Simulation summary

orthorhombic Au4InSn2 (#55), point defect Pt(Au) (next to 2 Au, 2 In and 3 Sn), on 1 of 16 sublattice sites by r²SCAN+D3(BJ) -> substitution energy -0.49 eV
hexagonal TiPd2In(11-20) (#194), d_slab = 8.7 Å by PBEsol -> density of states within about 0.2 eV of the Fermi level 0.783 states/eV per atom
MgLaAg (P-62m) by r2SCAN -> lattice constant a 7.854 Å, lattice constant c 4.409 Å, density 5.733 g/cm³, mean distance to the nearest neighbour 3.037 Å, mean distance from La to its 11 nearest neighbours 3.420 Å; vs observed: a = 7.853 Å (ZrNiAl type)
alpha-Nb2C (#62) by HSE06 -> volume 13.8 Å³/atom
MgYAu2 (P63/mmc), Cd substituting for Mg, 1 in 8 by PBEsol -> density of states within about 0.4 eV of the Fermi level 0.528 states/eV per atom
TaPt6Al (P4/mmm), neutral Al-on-Pt antisite (next to 8 Pt and 4 Ta), 32-atom cell, from the pure elements by PBEsol -> defect formation energy 0.56 eV
Mo3B2 (P4/mbm), Pd substituting for Mo (6-fold site), 1 in 18 by PET-OMat-S (machine-learned potential) -> substitution energy 1.68 eV
tetragonal Mn4Fe2PtNi3(110) (#99), d_slab = 4.0 Å by PBEsol -> net moment 2.31 μB/atom
tetragonal Pt3Cu2Al3 (#99), neutral point defect V(Cu) (next to 4 Al and 8 Pt), calculated in a cell of 32 atoms by HSE06 -> density of states within about 0.4 eV of the Fermi level 0.289 states/eV per atom
tetragonal Cs2TeCl4I2(101) (#139), d_slab = 18.8 Å by LDA -> ionization energy 6.05 eV
rock-salt HgS (Fm-3m) by r2SCAN -> lattice constant a 5.530 Å, density 9.138 g/cm³, mean distance to the nearest neighbour 2.765 Å, mean distance from Hg to its 6 nearest neighbours 2.765 Å; vs observed: HgS (alpha, P3121): density = 8.1 g/cm³ (298 K)
trigonal ordered Ga0.875Al0.125Se0.625S0.375 (#156), neutral point defect V(Se) (site 1 of 5), pure-element reservoirs, 48-atom supercell by LDA (remark: doubtful: it includes the strain energy of another functional's geometry) -> defect formation energy 3.19 eV
clinohedrite (CaH2ZnSiO5), neutral point defect O(i), pure-element reservoirs, 40-atom supercell by HSE06 -> defect formation energy 1.59 eV
PdNiP (P4/nmm), (100) surface, 7.1 Å film by PBEsol -> surface energy 1.14 J/m2
monoclinic CoCu2Al4 (#12) by EAM (force field) (remark: doubtful: it relaxed to a cell whose proportions differ from the given one's by over 8%) -> volume 14.6 Å³/atom
hexagonal LaC8 (#191) by optPBE-vdW -> energy of formation -0.15 eV/atom
Ba2MgZn3Al4 (P-4m2), neutral Zn-on-Al antisite (site 1 of 3), 30-atom cell by r2SCAN -> mean outward shift of the defect site's first shell of neighbours 0.001 Å, largest shift of a host atom 0.058 Å
orthorhombic BaLaNO (#26) by r²SCAN+D4 (remark: doubtful: it relaxed to a cell whose proportions differ from the given one's by over 8%) -> calculated widest gap near the Fermi level 1.496 eV, calculated gap between filled and empty levels 1.496 eV
HfZrZn4 (Immm), (100) surface, 4.3 Å film by LDA -> work function 4.47 eV
monoclinic ordered Ga0.2Al0.8P0.4Sb0.6(010) (#8), d_slab = 6.2 Å by r²SCAN+rVV10 -> electron affinity 4.96 eV
alpha-cristobalite GeO2 (P41212), (100) surface, 5.0 Å film by PBEsol+D3(BJ) (remark: doubtful: it includes the strain energy of another functional's geometry) -> surface energy 0.55 J/m2
tetragonal SrTiO3 (#140), point defect N(O) (6-fold site), N doping level: 16.7% by PBEsol+U -> net spin moment of the cell 1 μB, largest spin moment on one atom 0.562 μB
monoclinic Pt5Cu (#12) by HSE12s -> calculated band gap 0.00 eV
trigonal Ni6AuAg3In2 (#156), neutral point defect Au(i), pure-element reservoirs, 36-atom supercell by r2SCAN -> defect formation energy -0.50 eV